## one Ti adatom at the A step of Au(111), the step with a square microfacet
RPBE results
remark: the same calculation in r2SCAN+rVV10 missed its lab check on metal adatoms; the adatom is metastable, as it's lower once it enters or rearranges the surface
step-foot adsorption energy, E_ads = E(slab+atom) − E(slab) − E(atom): -4.358 eV

## AlTa2C [P63/mmc, No. 194], F interstitial (F_i), most stable site, F next to 3 Al and 2 Ta, F taken from HF with release of H2
r2SCAN+rVV10 on rescaled r2SCAN geometries results
remark: not checked against measurements
solution energy E_sol excluding zero-point energy: 0.35 eV
heat of solution with the ZPE correction calculated in r2SCAN: 0.28 eV

## gas-phase insertion reaction of SiHCl with SnCl4 giving Sn(SiHCl2)Cl3
ωB97M-V on a saddle from the learned potential OrbMol-v2 results
remark: not checked against measurements; DFT didn't confirm this saddle
saddle-point electronic energy on the singlet PES relative to the reactant asymptote: -24.3 kJ/mol

## amorphous indium-zinc oxide (1:3 In:Zn), In atom (bonded to 6 O; 3.69 Å from the defect) at interstitial H (charge -1; as H on metal; nearest metals Zn at 1.6 Å, Zn at 1.7 Å, Zn at 2.0 Å, Zn at 2.6 Å and Zn at 3.4 Å)
HSE06 on r2SCAN geometries results
remark: such values missed their lab check, which had only other elements; a learned potential made the glass; usually not the lowest form at this charge
¹¹⁵In NMR quadrupolar coupling parameter C_Q: -241 MHz

## one Fe adatom at the triangular-microfaceted B step of the Rh(111) surface
RPBE results
remark: the same calculation in r2SCAN+rVV10 missed its lab check on metal adatoms
step-foot adsorption energy, E_ads = E(slab+atom) − E(slab) − E(atom): -4.218 eV

## perovskite (BaTiO3)_8 cell with Mg occupying 1 and Nb occupying 2 of the Ti positions, lowest arrangement found, stress-free, space group Cm, pseudocubic axes a ≤ b ≤ c
DFT (LDA) results
remark: the same calculation in PBEsol on the r2SCAN+rVV10 structure missed its lab check
aa component of the electronic dielectric tensor: 5.78
b-axis optical permittivity: 5.78
clamped-ion dielectric constant in the c direction: 5.76

## chd adsorbed on Mo(110) precovered with 5.3 I per nm², 1.12 nm² cell, chd: 1,3-cyclohexadiene
optB88-vdW//rev-vdW-DF2 results
remark: the same calculation in rev-vdW-DF2 missed its lab check on clean surfaces; the layer rearranges into a higher form than its reference, and a lower one may exist
surface binding energy of the adsorbate, E_b (negative if bound): -0.19 eV
shift in adsorption energy vs. the clean surface (positive if weaker): 2.26 eV

## Si dangling bond back-bonded to two Si and one O near the HfO2/Si(001) interface, 0.4 Å into the Si from interface 1, the upper (001) face of Si against HfO2, total charge 0, reaction: Si-H + HF → Si-F + H2
RPBE results
remark: one path at one site in one model; not checked against measurements
forward reaction barrier: 0.58 eV
reverse activation energy: 1.55 eV
reaction energy, ΔE: -0.97 eV

## AlAs (F-43m) with Zn on 1.56% of the Al sites (3.4×10²⁰ cm⁻³), periodic array of neutral dopants, at the undoped r2SCAN lattice, no spin-orbit coupling
DFT-r2SCAN results
remark: not checked against measurements
M_rms·V_cell for dopant scattering of holes (q = 0.48 Å⁻¹, states 0.13 eV from E_v): 50 eV Å³

## heavily doped CdTe (F-43m) with 1.56% substitution of Te by N ([N] = 2.3×10²⁰ cm⁻³), periodic array of neutral dopants, at the undoped r2SCAN+rVV10 lattice, no spin-orbit coupling
LAK on r2SCAN geometries results
remark: not checked against measurements
free holes per dopant: 1

## interstitial O near the interface of SiO2 on Si3N4, 1.4 Å into the amorphous Si3N4 from interface 2, bonded to 2 Si at charge +2, bonded to 2 Si at charge -2
DFT-HSE06 results
remark: one site in one model; the defect moves or rebonds away from this site; its depth differs with its charge
total spin moment in charge state +2: 0.00 μ_B
distance from the O atom to its nearest bonded neighbor, Si, in the +2 charge state: 1.592 angstrom
q_IAO(O), charge state +2: -0.89 e

## interstitially incorporated Zr in amorphous Cu50Ta50, relaxed from the largest voids, mean over sites
PBEsol on r2SCAN geometries results
remark: not checked against measurements; a learned potential made the glass
dissolution energy relative to bulk Zr: 0.45 eV

## clean C54-TiSi2(001), Hf atom (bonded to H, 3 N and C, and to 2 Si of the surface) of intact adsorbed HfCp(NMe2)3, coverage 0.64 per nm²
r2SCAN+rVV10 results
remark: the thin slab distorts; the surface is metastable, as it has a lower form; partly dissociated, with a bond stretched by over 18%; at best metastable, as a reacted form is lower
interatomic distance between bonded Hf and H atoms: 1.99 angstrom
shortest Hf–N bond length: 2.06 angstrom
largest bonded Hf–N distance: 2.25 angstrom
interatomic distance between bonded Hf and C atoms: 2.40 angstrom
minimum Hf–Si bond distance to the substrate: 2.71 angstrom
Hf-Si bond length to surface (max): 2.99 angstrom

## pristine α-Al2O3(0001), band of the antisymmetric Al-O stretch of O bonded to three Al and Mo (2 modes per cell) at the reacting site after the step MoCl5 → MoCl4* + Cl*, 1.4 nm² cell
DFT-PBEsol results
remark: such values missed their lab check in r2SCAN+rVV10; the product may have lower forms; less sure, as it couples to atoms that were held
intensity-weighted average harmonic wavenumber: 703 cm⁻¹

## OH-terminated amorphous InGaZnO4 (6.9 OH nm⁻²), gain peak (mostly the bend of OH bonded to Ga and In) in the infrared difference spectrum (after less before, reacting groups only, field normal to the surface, 20 cm-1 line width) of the step O-MoO2Cl* + H2O → O-MoO2(OH)* + HCl (earlier: MoO2Cl2 binds at O-H and loses Cl as HCl), 1.2 nm² cell
r2SCAN+rVV10 results
remark: not checked against measurements; one small patch, and a learned potential made the glass; the product may have lower forms
IR intensity gained per cell (single-line equivalent at equal height): 1.2 km/mol

## pristine p(2×2)-reconstructed Ge(100) with buckled dimers, surface Ge atom (bonded to 3 Ge, and to Ga of the adsorbate; 0.2 Å below the adsorbate-free surface's top heavy atom) beside intact adsorbed GaMe3, coverage 0.78 per nm²
PBEsol ΔSCF on r2SCAN+rVV10 geometries results
remark: its lab check passed, but had no case like this; a 3p hole stands in for the 3d one; at best metastable, as a reacted form is lower
binding energy E_b of the germanium 3d5/2 level with respect to the vacuum level of the surface without adsorbates (calibrated to one measured line): 33.40 eV
E_B(Ge 3d5/2) − E_B(substrate Ge 3d5/2): -0.42 eV